r²SCAN gives the (100) surface of HfFeP [Pnma, no. 62] (15.5 Å film) a density of states within about 0.2 eV of the Fermi level of 0.627 states/eV per atom.
PBEsol predicts that Sc3RhGa2 [P4/mmm, no. 123] has a density of states within about 0.4 eV of the Fermi level of 0.502 states/eV per atom.
OFR2 gives Hf5Nb3In4 [Cm, no. 8] (remark: doubtful: it includes the strain energy of another functional's geometry) an energy of mixing from Nb2In and Hf2In in the Cmcm structure of 9.138 meV/atom.
vdW-DF3-opt1 gives the (11-20) surface of Ti3NbC2N2 [R3m, no. 160] (7.6 Å film) a work function of 3.7 eV.
HSE06 gives the (311) surface of L12 PtNi3 (5.4 Å film) (remark: doubtful) a work function of 4.5 eV.
PBEsol predicts that WPd4 [R-3m, no. 166] has a density of states within about 0.4 eV of the Fermi level of 1.112 states/eV per atom.
HISS gives a neutral Co vacancy in Co2In3 [P-3m1] (30-atom cell) (remark: doubtful) a net spin moment of the cell of 16.7 μB.
MVS gives Hf3Ru3Ge2Si [P-62m, no. 189] a calculated band gap of 0.0 eV.
PBEsol gives a (100) surface slab of palladium tetrafluoride (about 12 Å thick) a lattice constant a of 5.949 Å, a lattice constant b of 9.313 Å, a mean distance to the nearest neighbour of 1.884 Å and a height between the outermost atoms of 11.44 Å.
LDA gives NbNi5 [F-43m] a formation energy of -0.2 eV/atom.
PBEsol0 predicts that a neutral Zr-on-Pt antisite defect in Zr2PtS6 [P-3m1, no. 164] (36-atom cell) has a calculated widest gap near the Fermi level of 1.811 eV and a calculated gap between filled and empty levels of 1.811 eV.
HSE06 gives the (010) surface of WRuCu2Al6 [Amm2, no. 38] (8.5 Å film) a density of states within about 0.2 eV of the Fermi level of 0.293 states/eV per atom.
MS-PBEl gives the (10-11) surface of Mg4Au2Sn [R-3m] (11.9 Å film) a density of states within about 0.2 eV of the Fermi level of 0.348 states/eV per atom.
PBEsol gives the neutral H interstitial in Fe4Co2PtNi [P4/mmm, no. 123] (32-atom cell, from the pure elements) a formation energy of -0.1 eV.
HSE06+BSE gives RhAsP [P21/c] a median energy of the optical transitions of 3.343 eV.
HSE06 gives ZrTa7Al4C4 [Cm, no. 8] (remark: doubtful: it includes the strain energy of another functional's geometry) an energy of mixing from Ta2AlC and Zr2AlC in the P63/mmc structure of -8.069 meV/atom.
PBEsol gives Cu substituting for Ni in YbNiSb [F-43m] (1 in 8) a spin polarisation near the Fermi level of -26.98 % and a largest spin moment on one atom of 0.279 μB.
r²SCANh gives hafnia [P42/nmc, no. 137] a calculated widest gap near the Fermi level of 6.153 eV and a calculated gap between filled and empty levels of 6.153 eV. When HfO2 (phase not stated) is measured, the band gap is 5.5 eV (approximate).
HSE06 gives the (10-10) surface of Cs2ThI6 [P-3m1, no. 164] (14.5 Å film) a surface energy of 0.0 J/m2.
r²SCAN gives Ta5Ru [P4/mmm, no. 123] a calculated band gap of 0.0 eV.
SG4 predicts that BaSrO2 [P4/mmm, no. 123] has a bulk modulus of 82 GPa.
HSE06 predicts that a neutral vacancy on the Ti sublattice in Ti2Rh9Zn [P4/mmm, no. 123] (48-atom cell, from the pure elements) (remark: doubtful: it includes the strain energy of another functional's geometry) has a formation energy of 5.5 eV.
PBEsol predicts that BaNbRhAs2 [I-4m2, no. 119] has a lowest optical phonon at the zone centre (negative if imaginary) of 66.31 cm⁻¹.
HSE06 predicts that Y5HfN6 [C2/m] has a calculated band gap of 0.0 eV.
OFR2 predicts that a neutral Mo-on-Hf antisite (8-fold site) in Hf5Mo5Ge6 [P321] (32-atom cell, from the pure elements) (remark: doubtful: it includes the strain energy of another functional's geometry) has a formation energy of 1.1 eV.
OFR2 gives a neutral W vacancy (site 3 of 3) in W3MoS2Te6 [Pmm2] (24-atom cell, from the pure elements) (remark: doubtful: it includes the strain energy of another functional's geometry) a formation energy of 2.3 eV.
PBEsol gives cadmium metastannate [R3c, no. 161] (remark: doubtful) a mean electronic relative permittivity of 5.306 and a long-wavelength refractive index (mean over directions) of 2.303.
r²SCAN predicts that the (001) surface of SrMg6La5 [Immm, no. 71] (8.4 Å film) has a surface energy of 0.8 J/m2.
r²SCAN predicts that a neutral native Mg interstitial in Mg2HgZnTe4 [Pm, no. 6] (32-atom cell) has a largest shift of a host atom of 2.619 Å.
WC gives a neutral vacancy on the Mg sublattice (site 1 of 4) in Mg2CdZnO4 [Pm, no. 6] (32-atom cell, from the pure elements) (remark: doubtful: it includes the strain energy of another functional's geometry) a formation energy of 8.4 eV.
HSE06 gives Ti2IrSi2 [C2/m, no. 12] a density of states within about 0.4 eV of the Fermi level of 0.450 states/eV per atom.
TASK gives the (110) surface of Ta3Ru [Fm-3m, no. 225] (4.5 Å film) (remark: doubtful) a density of states within about 0.2 eV of the Fermi level of 0.701 states/eV per atom.